Computed values

1. TbS in Fm-3m: r2SCAN shear modulus μ 48 GPa, Young's modulus E 125 GPa